First-principles data

According to r²SCAN, a B_i center in baddeleyite (ZrO2) has a d_NN(B–O) at q = -1 of 1.48 angstrom. According to DD-RSH-CAM, B on Ti's site in cubic SrTiO3 (Pm-3m) has a d_NN(B–O) at q = +3 of 1.41 angstrom, an off-centre displacement of the B atom at charge +3 of 0.95 angstrom, a d_NN(B–O) at q = -1 of 1.38 angstrom and an off-centre displacement of the B atom at charge -1 of 1.05 angstrom. At the DD-RSH-CAM level, B on Al's site in alpha-Al2O3 (R-3c) shows a d_NN(B–O) at q = +4 of 1.39 angstrom, an off-centre displacement of the B atom at charge +4 of 0.89 angstrom, a d_NN(B–O) at q = +3 of 1.44 angstrom, an off-centre displacement of the B atom at charge +3 of 0.72 angstrom, a d_NN(B–O) at q = +1 of 1.40 angstrom and an off-centre displacement of the B atom at charge +1 of 0.83 angstrom. According to HSE06, B on O's site in HfO2 (Pca21) (on the 4a site with 3 Hf + 1 O neighbours at a mean 2.21 Å) has a d_NN(B–O) at q = +1 of 1.52 angstrom, an off-centre displacement of the B atom at charge +1 of 1.21 angstrom, a d_NN(B–O) at q = 0 of 1.53 angstrom, an off-centre displacement of the B atom at charge 0 of 0.94 angstrom, a d_NN(B–O) at q = -1 of 1.59 angstrom and an off-centre displacement of the B atom at charge -1 of 1.00 angstrom. According to DD-RSH-CAM, a B_i center in alpha-quartz SiO2 has a d_NN(B–O) at q = +3 of 1.48 angstrom, a d_NN(B–O) at q = +1 of 1.29 angstrom, a d_NN(B–O) at q = -1 of 1.30 angstrom and a d_NN(B–O) at q = -2 of 1.43 angstrom. According to r²SCAN, a B_O center in cubic Y2O3 has a d_NN(B–O) at q = +2 of 1.40 angstrom, an off-centre displacement of the B atom at charge +2 of 2.33 angstrom, a d_NN(B–Y) at q = -2 of 2.29 angstrom, an off-centre displacement of the B atom at charge -2 of 0.32 angstrom, a d_NN(B–Y) at q = -3 of 2.28 angstrom and an off-centre displacement of the B atom at charge -3 of 0.41 angstrom. According to r²SCAN, B on Ta's site in ferroelectric LiTaO3 (R3c) (remark: this charge state isn't settled) has a d_NN(B–O) at q = +4 of 1.38 angstrom, an off-centre displacement of the B atom at charge +4 of 1.41 angstrom, a d_NN(B–O) at q = +3 of 1.38 angstrom, an off-centre displacement of the B atom at charge +3 of 1.40 angstrom, a d_NN(B–O) at q = -2 of 1.40 angstrom and an off-centre displacement of the B atom at charge -2 of 1.05 angstrom. At the DD-RSH-CAM level, a B_Hf center in HfZrO4 (#65) (remark: this charge state isn't settled) shows a d_NN(B–O) at q = +3 of 1.40 angstrom, an off-centre displacement of the B atom at charge +3 of 1.00 angstrom, a d_NN(B–O) at q = +2 of 1.44 angstrom, an off-centre displacement of the B atom at charge +2 of 0.90 angstrom, a d_NN(B–O) at q = -1 of 1.39 angstrom and an off-centre displacement of the B atom at charge -1 of 1.21 angstrom.